Formula, Space group, Case, Theory, Remark, Result
ScTiSbO6, P-31c, at 300 K, r2SCAN, -, lattice thermal conductivity along the a axis 7.8 W/m-K; κ_lat (b axis) 7.8 W/m-K; κ_L along c 6.4 W/m-K
Au2 Ga1 Ni1 O6, No. 15, at T = 300 K, r2SCAN+U, -, lattice thermal conductivity κ_L 12 W/m-K; κ_lat without phonon-isotope scattering 12 W/m-K; κ_ph with boundary scattering for 100 nm grains 6.8 W/m-K; lattice component of thermal diffusivity 4.5 mm²/s; volumetric specific heat at constant volume 2.76 MJ/(m³ K); heat-capacity-weighted anharmonic linewidth (% of frequency) 1.5
Al2 Ga1 O6 V1, No. 146, at T = 600 K, r2SCAN+U, -, lattice thermal conductivity κ_L 5.8 W/m-K; κ_lat without phonon-isotope scattering 5.8 W/m-K; κ_ph with boundary scattering for 100 nm grains 4.6 W/m-K; lattice component of thermal diffusivity 1.4 mm²/s; volumetric specific heat at constant volume 4.07 MJ/(m³ K); heat-capacity-weighted anharmonic linewidth (% of frequency) 3.3
Ba2 Fe1 O6 Ru1, No. 225, at T = 600 K, r2SCAN+U, -, lattice thermal conductivity κ_L 3.0 W/m-K; κ_lat without phonon-isotope scattering 3.0 W/m-K; κ_ph with boundary scattering for 100 nm grains 2.6 W/m-K; lattice component of thermal diffusivity 1.0 mm²/s; volumetric specific heat at constant volume 3.04 MJ/(m³ K); heat-capacity-weighted anharmonic linewidth (% of frequency) 6.2
Ba2Zn2Ga2Cr7Sn2O22, P-3m1, at 600 K, r2SCAN+U, "metallic, and in good metals electrons carry most of the heat; the lattice part leaves out scattering by electrons, so may be too high", lattice thermal conductivity κ_L 3.0 W/m-K; κ_lat without phonon-isotope scattering 3.1 W/m-K; κ_ph with boundary scattering for 100 nm grains 2.5 W/m-K; lattice component of thermal diffusivity 0.92 mm²/s; volumetric specific heat at constant volume 3.32 MJ/(m³ K); heat-capacity-weighted anharmonic linewidth (% of frequency) 2.4
MnSc2TeO8, Cmmm, at 600 K, r2SCAN+U, -, lattice thermal conductivity along the a axis 9.7 W/m-K; κ_lat (b axis) 6.9 W/m-K; κ_L along c 13 W/m-K
Ba1 O4 U1, No. 57, at T = 600 K, r2SCAN, -, lattice thermal conductivity κ_L 1.6 W/m-K; κ_lat without phonon-isotope scattering 1.6 W/m-K; κ_ph with boundary scattering for 100 nm grains 1.4 W/m-K; lattice component of thermal diffusivity 0.65 mm²/s; volumetric specific heat at constant volume 2.42 MJ/(m³ K); heat-capacity-weighted anharmonic linewidth (% of frequency) 5.8
Cd2 Hg1 S3, No. 36, at T = 300 K, r2SCAN+rVV10, -, lattice thermal conductivity along the a axis 1.3 W/m-K; κ_lat (b axis) 1.2 W/m-K; κ_L along c 1.5 W/m-K